Simulation summary

formula, system, functional, remark, result
amorphous Al2O3 with 7.2 OH groups/nm², "C atom (bonded to H, 2 C and Hf; one of 8 alike) of intact adsorbed Hf(MeCp)2Me(OMe), at a coverage of 0.45/nm²", r2SCAN ΔSCF on r2SCAN+rVV10 geometries, "not checked against measurements; one small patch, and a learned potential made the glass; the surface is metastable, as it has a lower form; a bond of the surface opens", "core-level C 1s binding-energy shift (relative to C bonded to H, 2 C and Hf in gaseous Hf(MeCp)2Me(OMe), a mean over 8 such atoms) -0.38 eV; initial-state part of the C 1s shift (relative to C bonded to H, 2 C and Hf in gaseous Hf(MeCp)2Me(OMe), a mean over 8 such atoms) 0.23 eV; final-state (screening) part of the C 1s shift (relative to C bonded to H, 2 C and Hf in gaseous Hf(MeCp)2Me(OMe), a mean over 8 such atoms) -0.61 eV"
amorphous SiO2 with 4.1 OH groups/nm², "C atom (in CH5OSi; bonded to 3 H and Si) of the adsorbed product of the step O-SiHMe(OEt)* + H2O → O-SiHMe(OH)* + EtOH (earlier: SiHMe(OEt)2 binds at O-H and loses OEt as EtOH), at a coverage of 0.69/nm²", PBEsol ΔSCF on r2SCAN+rVV10 geometries, "not checked against measurements; one small patch, and a learned potential made the glass; the surface is metastable, as it has a lower form; the product may have lower forms", core-level C 1s binding-energy shift (relative to C bonded to 3 H and Si in gaseous SiHMe(OEt)2) 0.08 eV